Calculated properties

compound & symmetry & case & functional & result \\
\hline
Si & Fd-3m, no. 227 & silicon recoil atom, one simulation of a primary knock-on atom with 4 bonds to silicon, 0 K cell of 144 atoms, launched with 10.9 eV roughly 3° off [-1-1-1] and 69° from head-on toward a bonded neighbor, launch line passing 2.0 Å from the silicon atom 4.0 Å ahead & r2SCAN molecular dynamics & time of the highest potential energy 90.0 fs; distance of the struck atom from its site (at the highest potential energy) 4.07 Å; closest Si-Si approach in the cell 2.21 Å \\
Al2O3 & - & recoiling O atom, corundum structure, bonded to 4 Al, 190-atom cell at 0 K, kicked along [1 -0.64 -0.36 -0.5], 54° from pointing at a bonded neighbour, on a line that passes 0.7 Å from the O atom 2.6 Å ahead, one trajectory after a recoil of 32.6 eV & r2SCAN molecular dynamics & time of the highest potential energy 60.0 fs; distance of the struck atom from its site (at the highest potential energy) 3.55 Å; closest Al-Al approach in the cell 2.47 Å; closest Al-O approach in the cell 1.53 Å; closest O-O approach in the cell 1.24 Å \\